Y2OBr2 (space group C2/m, No. 12) | rev-vdW-DF2 | theoretical energy gap 0.00 eV